Crystal & Case & Method & Remark & Result \\
\hline
surface dissociation of Al(C2H5)(dmap)* into Al(C2H5)* and dmap* on Al-terminated NiAl(100) & dmap: 1-dimethylamino-2-propoxide & harmonic transition-state theory on optB88-vdW//rev-vdW-DF2 & the same calculation in rev-vdW-DF2 missed its lab check on barriers & log10(k_f/s⁻¹) at 200 °C 8.9; log10(k_f/s⁻¹) at 300 °C 9.7; log10(k_f/s⁻¹) at 400 °C 10.2; base-10 logarithm of the per-site reverse rate constant in s⁻¹ at 300 °C and unit coverages 6.2 \\
the reaction cyclo[C(CH2CO)CHCHCHCH]* → cyclo[C(CH2)CHCHCHCH]* + CO* on Ir(100) & - & harmonic transition-state theory on rev-vdW-DF2 & this method missed its lab check on barriers & log10(k_f/s⁻¹) at 200 °C 6.0; log10(k_f/s⁻¹) at 300 °C 7.5; log10(k_f/s⁻¹) at 400 °C 8.5; base-10 logarithm of the per-site reverse rate constant in s⁻¹ at 300 °C and unit coverages -2.9 \\
reaction Mo((CH3)3CN)2(N(CH3)2)2* → Mo((CH3)3CN)(N(CH3)2)2* + (CH3)3CN* on Mo(321) precovered with 1.8 (CH3)3CN per nm² & cell cross-section 1.67 nm^2 & harmonic transition-state theory on optB88-vdW//rev-vdW-DF2 & the same calculation in rev-vdW-DF2 missed its lab check on clean surfaces' barriers; it may split as it lands; may be too fast, as any rise to the separated fragments isn't counted & log10(k_f/s⁻¹) at 200 °C 6.0; log10(k_f/s⁻¹) at 300 °C 7.0; log10(k_f/s⁻¹) at 400 °C 7.7 \\
loss of one O atom from adsorbed CF2O to the Rh(100) surface, leaving CF2* and O* & - & harmonic transition-state theory on rev-vdW-DF2 & this method missed its lab check on barriers & log10(k_f/s⁻¹) at 200 °C 3.9; log10(k_f/s⁻¹) at 300 °C 5.5; log10(k_f/s⁻¹) at 400 °C 6.7; base-10 logarithm of the per-site reverse rate constant in s⁻¹ at 300 °C and unit coverages 3.4; base-10 logarithm of the reactive sticking coefficient at 300 °C -5.3 \\
reaction AlCl3* → AlCl2* + Cl* on Al-terminated RuAl(100) precovered with 1.9 dmbd per nm² & 1.61 nm² cell, dmbd: 2,3-dimethylbutadiene & harmonic transition-state theory on optB88-vdW//rev-vdW-DF2 & the same calculation in rev-vdW-DF2 missed its lab check on clean surfaces' barriers; the saddle has no imaginary mode on a rigid slab; the layer rearranges into a higher form than its reference, and a lower one may exist; may be too fast, as any rise to the separated fragments isn't counted & log10(k_f/s⁻¹) at 200 °C 1.7; log10(k_f/s⁻¹) at 300 °C 3.6; log10(k_f/s⁻¹) at 400 °C 5.0; log10 of the reactive sticking coefficient at 300 °C, neglecting site blocking by the layer 0.0 \\
surface reaction HCOOH_ads → COOH_ads + H_ads on Ru(0001) with 2.9 × 10¹⁴ cm⁻² of preadsorbed CH2CHCH2 & cell cross-section 1.02 nm^2 & harmonic transition-state theory on optB88-vdW//rev-vdW-DF2 & the same calculation in rev-vdW-DF2 missed its lab check on clean surfaces' barriers & log10(k_f/s⁻¹) at 200 °C 7.0; log10(k_f/s⁻¹) at 300 °C 7.9; log10(k_f/s⁻¹) at 400 °C 8.6; base-10 logarithm of the per-site reverse rate constant in s⁻¹ at 300 °C and unit coverages 3.2 \\
reaction NiCp2* → Ni(cyclo[CCHCHCHCH])(Cp)* + H* on Ni/Si-terminated NiSi(111) precovered with 3.9 I per nm² & cell cross-section 1.54 nm^2 & harmonic transition-state theory on r2SCAN+rVV10//rev-vdW-DF2 & the same calculation in rev-vdW-DF2 missed its lab check on clean surfaces' barriers; may be too fast, as any rise to the separated fragments isn't counted & log10(k_f/s⁻¹) at 200 °C 6.7; log10(k_f/s⁻¹) at 300 °C 8.0; log10(k_f/s⁻¹) at 400 °C 8.9 \\
MoOCl4* dissociation to MoOCl3* + Cl* on the (112) face of Si-terminated tetragonal MoSi2 carrying 6.5 CH3 per nm² & cell cross-section 1.24 nm^2 & harmonic transition-state theory on r2SCAN+rVV10//rev-vdW-DF2 & the same calculation in rev-vdW-DF2 missed its lab check on clean surfaces' barriers; the surface itself rearranges; the layer rearranges into a higher form than its reference, and a lower one may exist; an adsorbed state may be short-lived; the layer has a lower arrangement that the search missed; the barrier may be too high, as the path starts above the reactants' lowest state; may include a further rebuilding of the surface; may be too fast, as any rise to the separated fragments isn't counted & log10(k_f/s⁻¹) at 200 °C 5.8; log10(k_f/s⁻¹) at 300 °C 6.9; log10(k_f/s⁻¹) at 400 °C 7.8 \\
elementary step CoH(PF3)4* → Co(PF3)4* + H* on the Si-terminated (111) surface of CoSi2 at a preadsorbed Si coverage of 16.1 nm⁻² & cell cross-section 1.49 nm^2 & harmonic transition-state theory on optB88-vdW//rev-vdW-DF2 & the same calculation in rev-vdW-DF2 missed its lab check on clean surfaces' barriers; no saddle, and the path may rise further; may be too fast, as any rise to the separated fragments isn't counted & log10(k_f/s⁻¹) at 200 °C 11.4; log10(k_f/s⁻¹) at 300 °C 11.7; log10(k_f/s⁻¹) at 400 °C 12.0; base-10 logarithm of the reactive sticking coefficient at 300 °C -0.3 \\